First-principles data

With HSE06 on r2SCAN+rVV10 geometries, we obtain for an unsupported (001) nanosheet comprising 6 cationic layers of m-HfO2 (P21/c) (2 O replaced by NH on each surface per 26 Å² cell) (remark: not checked against measurements) a surface energy γ (mean of both faces, relative to the crystal and free NH3 and H2O at 0 K) of 2.8 J/m², an energy above the monoclinic bulk (space group P21/c), with NH3 and H2O referenced to the free molecules at 0 K of 759.6 meV per cation and an E(products) − E(reactants) per O replaced by NH when the bare slab reacts with NH3 and liberates H2O of 0.952 eV.